* α-Al2O3 (R-3c), Ga on Al's site next to Ge on Al's site, charge 0, spin 1/2, about C3 symmetry, nucleus: Al with 6 O at 1.84 to 1.99 Å, 3.47 Å from the atom with the most spin, mean of 3 alike: HSE06 hybrid DFT (remark: this charge is never the stable one; the isotropic part lacks core polarization) smallest-magnitude principal value of the ²⁷Al hyperfine tensor 2.57 MHz, aluminum-27 A-tensor principal value ranked second by magnitude 2.94 MHz, principal ²⁷Al hyperfine coupling of largest magnitude 4.96 MHz
* (100)-oriented Ge slab with a 2×1 reconstruction and every dimer atom singly terminated by Cl, one impact of a neutral 25 eV Ar atom, incident along the normal, aimed at a point 0.1 Å from the highest atom, which is Cl, on a line that passes 0.10 Å from Cl 2.0 Å above the top and 0.69 Å from Ge at the top, slab at 0 K, at the moment of the greatest force on the projectile: RPBE on r²SCAN geometries (remark: not checked against measurements; one trajectory, not a mean) potential energy referenced to the undisturbed surface and a distant projectile 14.28 eV